DFT results

Calculations on Pb5SnSe6 [C2/m] with r²SCAN+rVV10 yield a computed band gap Eg of 0.3 eV.
With HSE06, we obtain for KRbTe [F-43m] a computed band gap Eg of 2.8 eV.
Calculations on Tl3Pb2PaS6 [C2/m] with r²SCAN+rVV10 shifted to the HSE06 gap yield a computed excess of the optical onset over the energy gap of 0.34 eV, an E_onset (direct absorption, α = 10/μm) of 3.29 eV, a linear absorption coefficient (direct transitions, 589 nm) of 0.00 per μm and a theoretical maximum power conversion efficiency of a 0.5 μm thick solar cell from direct absorption of 6.4 %.
Calculations on RuCoTaSc [F-43m] with r2SCAN yield a scandium 3d density of states at the Fermi energy per eV per scandium atom of 0.23, a tantalum 5d density of states at the Fermi energy per eV per tantalum atom of 0.51, a cobalt 3d density of states at the Fermi energy per eV per cobalt atom of 0.19 and a ruthenium 4d density of states at the Fermi energy per eV per ruthenium atom of 0.13.
Calculations on SnSb7 [Pm] with r²SCAN+rVV10 yield an electronic DOS at the Fermi energy of 0.26 per eV per atom.
With r2SCAN, we obtain for Al2YbAs2O7 [R32] an Al–O nearest-neighbor distance of 1.70 Å, an As–O nearest-neighbor distance of 1.80 Å and an Yb–O nearest-neighbor distance of 2.44 Å.
Calculations on ordered Hf0.5Zr0.5Pd2Ga [P-6m2] with r2SCAN yield a Hf 5d electron count per atom (filled states) of 2.7, a mean energy of the filled hafnium 5d states measured from the Fermi level of -2.65 eV, a Zr 4d electron count per atom (filled states) of 2.8, a mean energy of the filled zirconium 4d states measured from the Fermi level of -2.42 eV, a Pd 4d electron count per atom (filled states) of 9.2 and a mean energy of the filled palladium 4d states measured from the Fermi level of -3.78 eV.
Calculations on ordered YAlGe0.5Si0.5 [Amm2] with r2SCAN yield a formation enthalpy of -0.7 eV per atom.
Calculations on UGd2Li6N6 [P-31m] with r²SCAN shifted to the HSE06 gap yield a refractive index in the long-wavelength limit of 2.48, an optical dielectric constant of 6.15, an index of refraction at 589 nm of 2.65, an optical anisotropy Δn in the long-wavelength limit of 0.234, a Δn at 589 nm of 0.291 and an E_onset (direct absorption, α = 1/μm) of 2.64 eV.
Calculations on Y5BS4 [I4/m] with r2SCAN yield an imaginary dielectric function ε2 (interband only) at 0.5 eV of 22, an imaginary dielectric function ε2 (interband only) at 0.75 eV of 6.6, an imaginary dielectric function ε2 (interband only) at 1 eV of 4.9, an imaginary dielectric function ε2 (interband only) at 1.25 eV of 4.0, an imaginary dielectric function ε2 (interband only) at 1.5 eV of 7.0 and an imaginary dielectric function ε2 (interband only) at 2 eV of 6.5.
With r²SCAN+U, we obtain for CaCo2O2(PO4)2 [Fddd] a site-resolved magnetic moment (Co) of 2.05 μ_B.
With r2SCAN, we obtain for Al3MnSc3Ge2 [P-62m] (remark: metallic, and in good metals electrons carry most of the heat) a ratio of bulk to shear moduli (K/G) of 1.36, a longitudinal elastic wave velocity (vl) of 6.64 km s⁻¹, a transverse sound velocity of 4.05 km s⁻¹, a mean sound speed of 4.47 km s⁻¹, a θD of 514 K and a minimum lattice thermal conductivity of 1.2 W/mK.
Calculations on Al2LaBa2As4 [C2/m] with r²SCAN+rVV10 yield an imaginary dielectric function ε2 (interband only) at 3 eV of 9.2 and an imaginary dielectric function ε2 (interband only) at 5 eV of 11.
Calculations on Sr4RhBr5 [C2/m] with r²SCAN+rVV10 yield a computed band gap Eg of 1.1 eV.
Calculations on TiSnSe [P4/nmm] with r2SCAN yield an imaginary dielectric function ε2 (interband only) at 3 eV of 25 and an imaginary dielectric function ε2 (interband only) at 5 eV of 9.6.
With r2SCAN, we obtain for YRa2O3Cl [P4/nmm] a density of states effective mass for electrons of 0.62 m0, an electron effective density of states (Nc) at 300 K of 1.2e+19 cm⁻³, an energy difference between the first and second conduction bands of 0.00 eV, a hole effective mass of 3.2 m0, a DOS effective mass m*_DOS (holes) of 7.0 m0 and a 300 K effective density of valence-band states NV of 4.6e+20 cm⁻³.